First-principles data

When geikielite (MgTiO3) (R-3) (-3.6% uniaxial strain along [1-100], other dimensions held) is calculated with r2SCAN, the calculated minimum direct band gap is 4.071 eV. Measurements on unstrained MgTiO3 (R-3) find a band gap of 3.7 eV (298 K). We ran HSE06 on Sr<sub>2</sub>AuBiO<sub>6</sub> (strontium gold bismuth oxide) (C2/m) (biaxial ε<sub>∥</sub> = -0.8%, (010) plane) and found that its calculated minimum direct band gap is 3.081 eV.